compound; symmetry; system; theory; remark; result
NiAl₅; P4/mmm, #123; -; r²SCAN; -; "unit cell dimension a 2.795 angstrom; cell parameter along the c axis 11.17 angstrom; crystal density 3.684 g/cm^3; average distance from each atom to its closest neighbor 2.643 angstrom; minimum nearest-neighbour distance 2.490 angstrom"
In2Al5P2As5; Cm; -; r²SCAN; -; "unit cell dimension a 17.65 angstrom; b-axis lattice constant 4.050 angstrom; cell parameter along the c axis 9.947 angstrom"
Ge₅Se₂Te₃; Cm, #8; -; r²SCAN; -; "unit cell dimension a 7.674 angstrom; b-axis lattice constant 4.092 angstrom; cell parameter along the c axis 16.79 angstrom"
AuCu₂Zn; I4/mmm, #139; gallium-on-gold substitution (Ga_Au), on 1 of 8 sublattice sites; r²SCAN; -; "unit cell dimension a 3.800 angstrom; cell parameter along the c axis 7.462 angstrom; mean distance between the dopant and its 12 nearest neighbours 2.627 angstrom; change in cell volume per atom -0.630 %"
BaAs2O6; C2/c; Sn substituting for As (6-fold site), 1 in 8; r²SCAN; -; "unit cell dimension a 7.399 angstrom; b-axis lattice constant 18.07 angstrom; cell parameter along the c axis 5.132 angstrom; mean distance between the dopant and its 6 nearest neighbours 2.067 angstrom; change in cell volume per atom 2.381 %"
PdAgTl2Cl6; Fm-3m; Sn substituting for Tl, 1 in 8; r²SCAN; -; "unit cell dimension a 10.01 angstrom; mean distance between the dopant and its 12 nearest neighbours 3.362 angstrom; change in cell volume per atom -0.072 %"
MgTi3C; Pm-3m; In substituting for Mg, 1 in 8; r²SCAN; -; "unit cell dimension a 4.244 angstrom; mean distance between the dopant and its 12 nearest neighbours 2.997 angstrom; change in cell volume per atom -0.188 %"
V3S4; P63/m; B substituting for S (6-fold site), 1 in 16; r²SCAN; -; "unit cell dimension a 8.984 angstrom; cell parameter along the c axis 3.255 angstrom; mean distance between the dopant and its 6 nearest neighbours 2.240 angstrom; change in cell volume per atom -1.643 %"
SrAuP; P6̄m2, #187; silver-on-gold substitution (Ag_Au), with 12.5% silver; r²SCAN; -; "unit cell dimension a 4.311 angstrom; cell parameter along the c axis 4.340 angstrom; mean distance between the dopant and its 3 nearest neighbours 2.497 angstrom; change in cell volume per atom 0.156 %"
cassiterite (SnO₂); -; ruthenium-on-tin substitution (Ru_Sn), on 1 of 8 sublattice sites; HSE06; -; "unit cell dimension a 4.720 angstrom; cell parameter along the c axis 3.185 angstrom; mean distance between the dopant and its 6 nearest neighbours 1.997 angstrom; change in cell volume per atom -1.579 %"
TaNb₂Mo₂Si₁₀; Fmmm, #69; -; r²SCAN; -; "unit cell dimension a 4.597 angstrom; b-axis lattice constant 8.023 angstrom; cell parameter along the c axis 22.93 angstrom"
BH₃S; Pmc2₁, #26; selenium-on-sulfur substitution (Se_S), on 1 of 12 sublattice sites; HSE06+D3; -; "unit cell dimension a 3.063 angstrom; b-axis lattice constant 7.650 angstrom; cell parameter along the c axis 4.780 angstrom; average nearest-neighbor distance at the doped site 1.469 angstrom; change in cell volume per atom 1.089 %"
In₇GaAs₄Sb₄; Pm, #6; phosphorus-on-arsenic substitution (P_As) (site 4 of 4), on 1 of 8 sublattice sites; r²SCAN; -; "unit cell dimension a 7.691 angstrom; b-axis lattice constant 4.426 angstrom; cell parameter along the c axis 14.72 angstrom; mean distance between the dopant and its 4 nearest neighbours 2.593 angstrom; change in cell volume per atom -0.623 %"
Hf₆CuTe₂; P6̄2m, #189; -; r²SCAN; -; "unit cell dimension a 7.550 angstrom; cell parameter along the c axis 3.762 angstrom; crystal density 12.42 g/cm^3; average distance from each atom to its closest neighbor 2.801 angstrom; average distance d_avg from Hf to the 11 nearest atoms 3.099 angstrom"
ZrGa2-type TiAl₂; -; silver-on-aluminum substitution (Ag_Al) (site 1 of 3), on 1 of 24 sublattice sites; r²SCAN; -; "unit cell dimension a 3.924 angstrom; b-axis lattice constant 12.13 angstrom; cell parameter along the c axis 3.975 angstrom; mean distance between the dopant and its 12 nearest neighbours 2.821 angstrom; change in cell volume per atom 0.346 %"
A15 Ta₃Au; Pm3̄n, #223; cobalt-on-gold substitution (Co_Au), on 1 of 8 sublattice sites; r²SCAN; -; "unit cell dimension a 5.192 angstrom; mean distance between the dopant and its 12 nearest neighbours 2.825 angstrom; change in cell volume per atom -1.041 %"
L12 Ni₃Ge; -; scandium-on-nickel substitution (Sc_Ni), on 1 of 24 sublattice sites; r²SCAN; -; "unit cell dimension a 3.569 angstrom; mean distance between the dopant and its 12 nearest neighbours 2.601 angstrom; change in cell volume per atom 2.952 %"
Ta₄AlC₃ MAX phase; -; sodium-on-tantalum substitution (Na_Ta) (3-fold site), with 3.12% sodium; r²SCAN; -; "unit cell dimension a 3.126 angstrom; cell parameter along the c axis 24.25 angstrom; mean distance between the dopant and its 3 nearest neighbours 2.342 angstrom; change in cell volume per atom 0.520 %"
Ba₂Zn₂GeSn; P6̄m2, #187; bismuth-on-tin substitution (Bi_Sn), on 1 of 4 sublattice sites; r²SCAN; -; "unit cell dimension a 4.566 angstrom; cell parameter along the c axis 9.927 angstrom; mean distance between the dopant and its 3 nearest neighbours 2.748 angstrom; change in cell volume per atom 0.476 %"
NiRh2S4; I41/amd; Bi substituting for Ni, 1 in 4; PBEsol; -; "unit cell dimension a 6.897 angstrom; cell parameter along the c axis 9.863 angstrom; mean distance between the dopant and its 4 nearest neighbours 2.589 angstrom; change in cell volume per atom 6.786 %"
Ga₂PSb; Pmn2₁, #31; -; r²SCAN; -; "unit cell dimension a 4.081 angstrom; b-axis lattice constant 7.086 angstrom; cell parameter along the c axis 6.700 angstrom; crystal density 5.008 g/cm^3; average distance from each atom to its closest neighbor 2.430 angstrom; average distance d_avg from Ga to the 4 nearest atoms 2.512 angstrom"
Tl₂Po; P3, #143; antimony-on-polonium substitution (Sb_Po) (site 1 of 3), with 11.1% antimony; r²SCAN+rVV10; -; "unit cell dimension a 8.308 angstrom; cell parameter along the c axis 5.247 angstrom; mean distance between the dopant and its 9 nearest neighbours 3.360 angstrom; change in cell volume per atom -1.174 %"
Na₃Ba₃SbBi₂; P31m, #157; rubidium-on-barium substitution (Rb_Ba), on 1 of 9 sublattice sites; r²SCAN; -; "unit cell dimension a 8.647 angstrom; cell parameter along the c axis 5.129 angstrom; mean distance between the dopant and its 15 nearest neighbours 4.034 angstrom; change in cell volume per atom 0.671 %"
PuGa6; P4/nbm; Pb substituting for Ga (5-fold site), 1 in 24; PBEsol; not the ground state; "unit cell dimension a 5.924 angstrom; cell parameter along the c axis 7.610 angstrom; mean distance between the dopant and its 5 nearest neighbours 2.778 angstrom; change in cell volume per atom 3.024 %"